Calculated properties

| crystal | symmetry | system | functional | remark | result |
|---|---|---|---|---|---|
| Mo3S2Se4 | - | As atom occupying a S lattice site (site 2 of 2) in a sheet, 16.7% As | DFT (PBEsol) | doubtful | IP 5.29 eV |
| Fr6Ga8Sn | Cm, #8 | close pair | hybrid DFT (HSE06) | - | calculated HOMO-LUMO energy gap ΔEHL 0.000 eV |
| WMoSi2 | P4mm, #99 | Ta atom occupying a Mo lattice site, 1 in 8 | SG4 | - | density of states within about 0.4 eV of the Fermi energy 0.324 states/eV per atom |
| Ba2YO3F(100) surface | P4/nmm, #129 | 10.8 Å film | BLYP | - | IP 2.88 eV |